Simulation summary

We ran HSE06 on Y11W12SiO48 in P1, no. 1 (remark: the magnetic order is undecided) and found that its largest site-resolved magnetic moment is 0.76 μ_B, its saturation magnetisation μ_0M_s is 0.06 T and its ferromagnetic stabilization energy relative to the lowest competing magnetic order is -1 meV per magnetic atom.

We ran r2SCAN on Mn40Fe15P in P1, no. 1 and found that its largest site-resolved magnetic moment is 3.81 μ_B, its saturation magnetisation μ_0M_s is 0.00 T and its absolute value of the spin polarization at E_F is 0.00 %.

We ran r2SCAN on Ni24Ru3OsZn4 in Amm2, no. 38 and found that its largest site-resolved magnetic moment is 1.17 μ_B, its saturation magnetisation μ_0M_s is 0.55 T, its absolute value of the spin polarization at E_F is 47 % and its ferromagnetic stabilization energy relative to the lowest competing magnetic order is 17 meV per magnetic atom.

When Cu11Cd6Sn5RuSiTe18Se6 in P1 is calculated with r²SCAN+rVV10, the largest site-resolved magnetic moment is 1.66 μ_B, the saturation magnetisation μ_0M_s is 0.00 T and the ferromagnetic stabilization energy relative to the lowest competing magnetic order is -7 meV per magnetic atom.

We ran r²SCAN+U+rVV10 on NaNi2CoO4 in Cmmm, no. 65 and found that its largest site-resolved magnetic moment is 1.66 μ_B, its saturation magnetisation μ_0M_s is 0.00 T and its ferromagnetic stabilization energy relative to the lowest competing magnetic order is -109 meV per magnetic atom.

When NbOsSb in P-62m is calculated with r2SCAN, the largest site-resolved magnetic moment is 0.62 μ_B, the saturation magnetisation μ_0M_s is 0.00 T, the absolute value of the spin polarization at E_F is 0.00 % and the ferromagnetic stabilization energy relative to the lowest competing magnetic order is -15 meV per magnetic atom.

When Ag2MnTeO6 in Imma, no. 74 is calculated with r²SCAN+U+rVV10, the largest site-resolved magnetic moment is 2.66 μ_B, the saturation magnetisation μ_0M_s is 0.28 T and the ferromagnetic stabilization energy relative to the lowest competing magnetic order is 1 meV per magnetic atom.

When La12IrNb3O28 in Pm, no. 6 is calculated with HSE06 (remark: the magnetic order is undecided), the largest site-resolved magnetic moment is 0.92 μ_B and the saturation magnetisation μ_0M_s is 0.04 T.